When tetrakis(dimethylamido)titanium adsorbed on a full inhibitor layer of acetic acid (bound by AcOH + OH* → C2H3O2* + H2O; 3.4 per nm²), less one molecule per cell, on a-SiO$_2$ with an OH site density of 4.1 sites/nm² (1.45 nm² cell) is calculated with r²SCAN+rVV10 (remark: one patch of a glass that a learned potential made; the slab has a lower form), the nearest-neighbour distance from the molecule's H to surface Si is 3.03 Å, the Ti height of the precursor above the pristine layer's top heavy atom is 0.5 Å and the net molecular charge in the adsorbed state (Bader partitioning) is 0.03 e.
When Ge2H6 adsorbed on bare Si$_{0.5}$Ge$_{0.5}$(100) in the p(2×2) buckled-dimer reconstruction (1.22 nm² cell) is calculated with r²SCAN+rVV10 (remark: one random arrangement of the alloy), the nearest-neighbour distance from the molecule's H to surface Si is 1.75 Å and the maximum Ge-H bond elongation upon adsorption is 7 %.